When Ni segregated at the Σ9 (221)[1-10] symmetric tilt grain boundary in fcc Ag (one solute per 0.76 nm² of boundary area) is calculated with DFT (PBEsol) (remark: the same calculation in r2SCAN missed its lab check), the segregation energy from a substitutional site in bulk Ag (negative if bound) (most stable site) is -0.05 eV.